Calculated properties

trigonal ordered In0.5Al0.5N in P3m1, -0.8% biaxial strain in the (0001) plane | PBEsol | lowest q = 0 optical phonon frequency ν_opt (minus sign if imaginary): 140.0 1/cm